Calculated properties

ordered RuTe$_{1.25}$Se$_{0.75}$ (R3); PBEsol; aggregate shear-wave velocity V$_{S}$: 3.143 km s⁻¹; Debye temperature from elastic constants: 382.3 K